Compound & Space group & Method & Largest atom-resolved magnetic moment [μB] & Magnetisation μ$_{0M}$ [T] & Energy of the lowest non-ferromagnetic order relative to the ferromagnetic state [meV per magnetic atom] \\
\hline
CuNi$_4$O$_5$ & Pnnm, No. 58 & r2SCAN+U & 1.65 & 0.00 & -100 \\